Simulation summary

Task: estimate the r2SCAN result for hexagonal HfPt2Ga (space group P63/mmc) (+1.5% biaxial strain in the (11-20) plane, other dimensions held).
Answer: density of states within about 0.2 eV of the Fermi energy 0.386 states/eV per atom, energy relative to the unstrained structure 10.24 meV atom⁻¹ and direction-averaged in-plane stress σip (positive for tension) 6.144 GPa